Computed values

Si(110) surface with each topmost Si atom bonded to one F atom, etch step (*Si)(*SiF)2SiF + HCl(g) → (*Si)(*SiF)SiClF + *SiHF (HCl breaking the Si-Si chain bond), simulation box with 1.25 nm² in-plane area
functional: r²SCAN+rVV10
remark: its k-points omit Γ, so the gap may be too wide
pre-reaction highest occupied energy level of the slab with respect to vacuum: -7.01 eV
lowest unoccupied level of the slab relative to the vacuum level before reaction: -5.02 eV

(110) face of AlAs, otherwise bare, reaction PH2* → PH* + H* (decomposition of an adsorbed fragment; the group's H moves to a surface Al atom that is two bonds from its site, and its P atom bonds to a surface As atom that is three or more bonds from its site) at two bonded surface atoms (Al-PH2 and As-H), simulation box cross-sectional area: 1.36 nm2
functional: r²SCAN+rVV10
remark: its k-points omit Γ, so the gap may be too wide
vacuum-aligned highest occupied eigenvalue of the initial slab: -5.87 eV
slab LUMO energy relative to vacuum before the reaction step: -3.97 eV

Ge(111), with one H on each top Ge atom, etch step H(g) → H (on the site's own Ge), with the surface's Ge-Ge (the named bond) parted (the first reaction of H• near the Ge-Ge back bond of (*Ge)2GeH2; once the site has reacted with 1 H2), 1.25 nm² cell
functional: r²SCAN+rVV10
remark: its k-points omit Γ, so the gap may be too wide
pre-reaction highest occupied energy level of the slab with respect to vacuum: -4.74 eV
lowest unoccupied level of the slab relative to the vacuum level before reaction: -3.20 eV

α-cristobalite SiO2(101) slab with 4.9 single Si–OH groups per square nanometer of surface, reaction O-W(NtBu)2(NMe2)* + H2 → O-WH(NtBu)2* + HNMe2 (co-reactant's ligand exchange; following O-H* + W(NtBu)2(NMe2)2 → O-W(NtBu)2(NMe2)* + HNMe2; the grafted W is bonded to one O of the surface), simulation box cross-sectional area: 1.63 nm2
functional: r²SCAN+rVV10
highest occupied level of the slab relative to the vacuum level after the reaction and removal of any gaseous product: -6.27 eV
vacuum-referenced LUMO level of the slab after the step and desorption of any gaseous product: -2.53 eV
change in outward dipole moment per cell from the pre-reaction to the post-reaction surface (any gaseous product removed): -0.07 e Å

GaAs(110) (clean surface), etch step *GaF + F2(g) → *GaF-F + F (on 1 As), where F is shared with Ga (F2 splitting its F-F bond; once the site has reacted with 1 F2), simulation box with 1.35 nm² in-plane area
functional: r²SCAN+rVV10
remark: its k-points omit Γ, so the gap may be too wide
pre-reaction highest occupied energy level of the slab with respect to vacuum: -5.97 eV
lowest unoccupied level of the slab relative to the vacuum level before reaction: -4.27 eV

hydroxylated α-Al2O3(0001) slab carrying 15.3 bridging OH groups per square nanometre, reaction O-H* + Al(OMe)3 → O-Al(OMe)2* + MeOH (first ligand exchange), simulation box cross-sectional area: 1.37 nm2
functional: r²SCAN+rVV10
vacuum-aligned highest occupied eigenvalue of the initial slab: -5.57 eV
slab LUMO energy relative to vacuum before the reaction step: -0.59 eV
out-of-plane dipole moment change per cell from the starting surface to the transition state (outward positive): -0.24 e Å

β-Si3N4(0001) with 6.0 NH2 and 6.0 NH per nm², reaction Si-N-H* + BCl3 → Si-N-BCl2* + HCl (next cycle's ligand exchange; following N-H* + SiCl4 → N-SiCl3* + HCl and then N-SiCl3* + NH3 → N-SiCl2(NH2)* + HCl and then N-SiCl2(NH2)* + NH3 → N-SiCl(NH2)2* + HCl and then N-SiCl(NH2)2* + NH3 → N-Si(NH2)3* + HCl; the grafted Si is bonded to one NH of the surface), 1.50 nm² cell
functional: r²SCAN+rVV10
vacuum-aligned highest occupied eigenvalue of the initial slab: -4.33 eV
slab LUMO energy relative to vacuum before the reaction step: -0.69 eV
highest occupied level of the slab relative to the vacuum level after the reaction and removal of any gaseous product: -5.01 eV
vacuum-referenced LUMO level of the slab after the step and desorption of any gaseous product: -1.13 eV

adsorbate-free AlN(10-10), reaction B(C2H5)3(g) → B(C2H5)2* + C2H5* (dissociative adsorption; B(C2H5)2 goes to the N atom and C2H5 to the Al atom) at two top atoms that face each other across a trough (bare Al and bare N), simulation box cross-sectional area: 1.23 nm2
functional: r²SCAN+rVV10
remark: its k-points omit Γ, so the gap may be too wide
vacuum-aligned highest occupied eigenvalue of the initial slab: -5.84 eV
slab LUMO energy relative to vacuum before the reaction step: -2.42 eV

anatase-phase TiO2(101) after fluorination, with 5.2 nm⁻² terminal F and 5.2 nm⁻² bridging F, etch step *TiF2 + HF(g) → *TiF2-F + H (on 1 O) (HF splitting its H-F bond), simulation box with 1.16 nm² in-plane area
functional: r²SCAN+rVV10
pre-reaction highest occupied energy level of the slab with respect to vacuum: -9.69 eV
lowest unoccupied level of the slab relative to the vacuum level before reaction: -6.76 eV
change in surface-normal dipole per cell at the TS vs. the pre-reaction surface (outward positive): -0.02 e Å

clean Si(001)-2×1, strained by +3.0% in its plane, neutral C atom on Si's site, 2.51 nm² cell
functional: r²SCAN+rVV10
remark: a bare dimer is flat rather than buckled in some state; its k-points omit Γ, so the gap may be too wide; on this stretched face a flat dimer may be lower
highest occupied level of the slab (with C in the sixth atomic layer, relative to vacuum): -5.19 eV
lowest unoccupied level of the slab (with C in the sixth atomic layer, relative to vacuum): -4.91 eV
highest occupied level of the slab (with C in the ninth atomic layer, relative to vacuum): -5.19 eV
lowest unoccupied level of the slab (with C in the ninth atomic layer, relative to vacuum): -4.91 eV

hydroxylated monoclinic HfO2(001) surface bearing 7.6 bridging OH per nm², reaction O-H* + O-InMe2* → (O)2InMe* + CH4 (later ligand exchange; following O-H* + InMe3 → O-InMe2* + CH4; the grafted In is bonded to two O of the surface), simulation box cross-sectional area: 1.06 nm2
functional: r²SCAN+rVV10
vacuum-aligned highest occupied eigenvalue of the initial slab: -6.11 eV
slab LUMO energy relative to vacuum before the reaction step: -2.23 eV
out-of-plane dipole moment change per cell from the starting surface to the transition state (outward positive): 0.22 e Å

Cl-terminated Si0.5Ge0.5(100)-(2×1) with one Cl per dimer atom, etch step (*Si)SiCl3 → *SiCl + SiCl2(g) (SiCl2 leaving; once the site has reacted with 2 HCl), at the Si initially bonded to Cl at 2.04, 2.04 and 2.04 Å and to Si at 2.38 Å, breaking its 2.04 Å and 2.38 Å bonds, 1.22 nm² cell
functional: r²SCAN+rVV10
remark: includes the strain of a crowded layer; its k-points omit Γ, so the gap may be too wide; may include the relief of strain in an etched pit; one random arrangement of the alloy
highest occupied energy level of the slab relative to vacuum after the reaction step and removal of any gaseous product: -6.31 eV
E_LUMO − E_vac of the slab (after the step, any gaseous product desorbed): -4.63 eV